First-principles data

According to LDA (VWN), monoclinic TiZrCr2N4 (C2/m) (up-up-down spin configuration) has a near-Fermi-level density of states (DOS, window half-width ≈ 0.4 eV) of 0.626 states/eV per atom, a spin polarization P close to the Fermi level of -2.24 %, a largest on-site spin moment of 1.898 Bohr magnetons and a ΔE relative to the FM-initialised state of 126.5 meV per Cr atom.
According to rMS-RPBEl, orthorhombic AlCuAu2Te4 (Aem2) (pressurized to 1 GPa) has a near-Fermi-level density of states (DOS, window half-width ≈ 0.4 eV) of 0.511 states/eV per atom.